CaF2-type UN2(111) surface, 12.1 Å thin film by LDA+SOC → γ_surf 1.40 J/m^2
SrCuZn2Ga(100) surface [Imm2], 8.5 Å thin film by r2SCAN meta-GGA → γ_surf 0.95 J/m^2
Pt9CuSn2 [P4/mmm] by HSEsol → DOS near E_F (about ±0.4 eV) 0.530 states/eV per atom
FePt5 [P-62m], (10-10) surface, 16.5 Å film by HSE06 hybrid DFT (remark: doubtful: it includes the strain energy of another functional's geometry) → γ_surf 2.10 J/m^2
TiIrSi [P31m] by HISS (remark: doubtful: the average over energy may be far from the value at the Fermi level itself, and can even change the other way) → DOS near E_F (about ±0.4 eV) 0.315 states/eV per atom
KFeAgF6(100) surface [C2], 11.8 Å thin film by optB88-vdW → highest spin magnetic moment among all atomic sites 4.005 Bohr magnetons
TaAl(100) surface [I41/amd], 9.8 Å thin film by r2SCAN meta-GGA → average nearest-neighbour interatomic distance 2.757 Å, distance between the top and bottom atomic planes of the slab 7.896 Å, shortest interatomic contact 2.716 Å
CdIn4Sb4S(11-20) surface [R3m], 6.8 Å thin film by HSE06 hybrid DFT → electron affinity χ 4.14 eV
WRh3(10-11) surface [P63/mmc], 12.7 Å thin film by DFT (PBEsol) → γ_surf 3.27 J/m^2
Hf4SiC2 [Cmcm] by DFT (PBEsol) → mean atomic volume 15.1 Å³/atom
Ru3CoAl4 [I4/mmm] by DFT-LDA → theoretical energy band gap 0.00 eV
α-Cu3V2O8, Co atom occupying a vanadium lattice site, 1-in-4 replacement by DFT-LDA → DOS near E_F (about ±0.4 eV) 0.454 states/eV per atom, net spin magnetisation per cell 0.007 Bohr magnetons, highest spin magnetic moment among all atomic sites 0.009 Bohr magnetons